DFT results

[v2-sregTM] niobium(IV) sulfide [P6̄m2], two-dimensional (2D) nanosheet, N = 4 layers: near-Fermi-level density of states (DOS, window half-width ≈ 0.2 eV) = 0.923 states/eV per atom
[DFT (PBEsol)] magnesium pyrovanadate [C2/m], neutral O vacancy defect (4-fold site), supercell size: 33 atoms, reference: pure elements: defect formation energy = 4.46 eV
[DFT (PBEsol)] CsPbAs [R3m], (010) surface, 6.5 Å film: electron affinity χ = 2.58 eV
[r2SCAN meta-GGA] MgSc₂CSn [P2/m], Ca at the Mg position, 1 in every 6 substituted: near-Fermi-level density of states (DOS, window half-width ≈ 0.4 eV) = 0.153 states/eV per atom
[HISS] B1 zirconium(III) nitride: near-Fermi-level density of states (DOS, window half-width ≈ 0.4 eV) = 0.269 states/eV per atom
[HISS] Pd4Au3Sn2 [C2/m], (010) surface, 6.2 Å film: vacuum work function = 4.72 eV
[OFR2] ilmenite-type magnesium metagermanate [R3̄], Ru at the Ge position, x_Ru = 12.5%: total spin moment ms of the cell = 2 Bohr magnetons, highest spin moment of any atom = 1.473 Bohr magnetons
[HSE06 hybrid DFT] Cs₂SrSn₂Se₄ [C2/m], (010) slab, thickness t = 4.2 Å (remark: doubtful: the cells may differ in a second way, such as a distortion that only some of them made, so their differences needn't come from the stated change): electron affinity χ = 2.79 eV
[HSE06 hybrid DFT] Ag₅In₃ [Cmmm], Ge at the In position (next to 8 Ag and 4 In), 1 in every 12 substituted: near-Fermi-level density of states (DOS, window half-width ≈ 0.4 eV) = 0.267 states/eV per atom
[TASK] FeWO₄Cl [P4/nmm], neutral interstitial Cl, supercell of 28 atoms (remark: not the ground state): total spin moment ms of the cell = 19 Bohr magnetons, highest spin moment of any atom = 4.195 Bohr magnetons
[PBEsol+D3] Ag₄Cu, (0001)-oriented film, approximately 11 Å thick, {111} in cubic notation: vacuum work function = 4.69 eV
[r2SCAN meta-GGA] ordered LaIn₀.₅Ga₂Al₁.₅ [P4̄m2], Zn at the Ga position (site 1 of 3), 1 in every 12 substituted: cell length a = 4.491 Å, unit cell dimension c = 10.57 Å, mean distance between the dopant and its 4 nearest neighbours = 2.551 Å, volumetric strain based on volume per atom = -0.559 %